Simulation summary

With DFT (PBEsol), we obtain for TiZrN [#65] a bulk modulus K of 201 GPa.
Calculations on In₂ZnCu₂Se₄S [#8] with DFT (PBEsol) yield a bulk modulus K of 65 GPa.
Calculations on AgY₂Mg [#225] with DFT (PBEsol) yield a bulk modulus K of 57 GPa.
Calculations on SiGe₃S₄Se₄ [#1] with PET-OMAD-S+D3(BJ) (machine-learned potential) yield a bulk modulus K of 22 GPa.
Calculations on RhMg₂ [#15] with DFT (PBEsol) yield a bulk modulus K of 89 GPa.
With PET-OMat-S (machine-learned potential), we obtain for TiNbSi2As2 [P4mm] a bulk modulus K of 136 GPa.
Calculations on Al₄HgIn₃Zn₄ [#107] with PET-OMAD-S (machine-learned potential) yield a bulk modulus K of 59 GPa.
With DFT (PBEsol), we obtain for Mo₅Hf [#123] a bulk modulus K of 237 GPa.
Calculations on Hg₄CdSe₂STe₂ [#8] with Stillinger-Weber (force field) yield a bulk modulus K of 50 GPa.
Calculations on SbNSe [#14] with HSE06+D3(BJ) (remark: doubtful: the cell isn't fully relaxed) yield a bulk modulus K of 9 GPa.
Calculations on ordered Mo₀.₅W₁.₅Ta [#38] with PET-MAD-S 1.6 (machine-learned potential) yield a bulk modulus K of 197 GPa.
With PET-OMAD-S (machine-learned potential), we obtain for Hf3ZrN [Pm-3m] a bulk modulus K of 136 GPa.
Calculations on Pd₂CoFe₃ [#123] with MACE-MPA-0 (machine-learned potential) yield a bulk modulus K of 164 GPa.
With DFT (PBEsol), we obtain for ordered Zn₀.₇₅Cd₀.₂₅O [#221] a bulk modulus K of 172 GPa.
Calculations on TiHfNiAu [P4mm] with SevenNet-l3i5 (machine-learned potential) yield a bulk modulus K of 136 GPa.
Calculations on ThCaBr₆ [#12] with PET-MAD-S 1.6+D3(BJ) (machine-learned potential) yield a bulk modulus K of 16 GPa.